Simulation summary

## interstitial O in amorphous Ga-Zn oxide (Ga:Zn = 1:2), charge 0, as a peroxide ion, with O bonded to Zn at 1.96 Å, Ga at 1.98 Å, and O bonded to Ga at 1.89 Å, Zn at 2.08 Å
r2SCAN meta-GGA results
remark: a learned potential made the glass; the holes would rather be in the valence band
O-O bond length: 1.470 Å
highest harmonic wavenumber of the defect's atoms, with the host held: 928 cm-1
mean Bader charge of that O: -0.70 e

## monoclinic ZrO2 of space group P21/c doped with Y at a 3.12% cation-site fraction and H at a 1.56% anion-site fraction, fully relaxed, single Zr31YO63H SQS
r2SCAN+rVV10 results
remark: not checked against measurements
computed band gap (counting any defect levels): 4.2 eV